formula & case & method & remark & formal-charge ionic polarization [μC/cm2] \\
\hline
anatase TiO2 with 2 Y for Ti and 1 Mo for Ti in 16 formula units & lowest arrangement found, stress-free, space group P1, the ideal anatase cell's axes a ≤ b & r²SCAN+rVV10 & not checked against measurements; the cell is polar, so this may be a frozen ferroelectric's response; includes local shifts around the defects & 7.7 \\
coherent, periodic (001) multilayer of perovskite-phase SrTiO$_{3}$ and SrZrO$_{3}$ & 2 and 2 cation planes in turn, stress-free, space group Pmc21, pseudocubic axes a ≤ b & DFT (LDA) & not checked against measurements; the cell is polar, so this may be a frozen ferroelectric's response; omits the quantum motion that keeps real SrTiO3 non-polar & 11.9 \\
perovskite BaTiO3 with 1 Nd for Ba and 1 Al for Ti in 8 formula units & one quasi-random cell, stress-free, space group R3m, pseudocubic axes a ≤ b ≤ c & r²SCAN+rVV10 & not checked against measurements; the cell is polar, so this may be a frozen ferroelectric's response; includes local shifts around the defects & 15.6 \\
perovskite CaTiO3 with 2 In for Ti and 1 O vacancy in 8 formula units & lowest arrangement found, stress-free, space group P1, pseudocubic axes a ≤ b ≤ c & r²SCAN+rVV10 & not checked against measurements; the cell is polar, so this may be a frozen ferroelectric's response; includes local shifts around the defects & 7.6 \\
perovskite CaTiO$_{3}$:Na,Nb (4 Na_Ca + 4 Nb_Ti per 8 f.u.) & one quasi-random cell, stress-free, space group P1, pseudocubic axes a ≤ b ≤ c & DFT-PBEsol & not checked against measurements; the perovskite cell's tilts and polarity may come from its cation order; the cell is polar, so this may be a frozen ferroelectric's response; includes local shifts around the defects & 13.1 \\
perovskite CaTiO$_{3}$ with 1 Sc substituting for Ti and 1 H interstitial per 8 formula units & lowest arrangement found, stress-free, space group P1, pseudocubic axes a ≤ b ≤ c & DFT (LDA) & not checked against measurements; the cell is polar, so this may be a frozen ferroelectric's response; includes local shifts around the defects & 7.7 \\
TiO$_{2}$ in the rutile structure with Ti partially replaced by In and Sb (1 and 1, respectively, in 16 formula units) & lowest arrangement found, stress-free, space group Fmm2, the ideal rutile cell's axes a ≤ b & DFT (LDA) & not checked against measurements; the rutile cell can't hold a distortion that may lower it; functionals disagree on whether it's polar; the cell is polar, so this may be a frozen ferroelectric's response; undoped rutile TiO2 comes out much too soft; includes local shifts around the defects & 5.8 \\
perovskite SrTiO$_{3}$:Ca,Zr (6 Ca_Sr + 6 Zr_Ti per 8 f.u.) & one quasi-random cell, stress-free, space group P1, pseudocubic axes a ≤ b ≤ c & DFT (LDA) & not checked against measurements; the perovskite cell's tilts and polarity may come from its cation order; the cell is polar, so this may be a frozen ferroelectric's response; omits the quantum motion that keeps real SrTiO3 non-polar; includes local shifts around the defects & 8.1 \\
Ca-doped Sr$_{5}$Ti$_{4}$O$_{13}$ (Ruddlesden-Popper phase, 1 Sr replaced per 2 formula units) & stress-free, space group P1, the ideal Ruddlesden-Popper cell's axes a ≤ b & r²SCAN+rVV10 & not checked against measurements; the cell is polar, so this may be a frozen ferroelectric's response; includes local shifts around the defects & 3.2 \\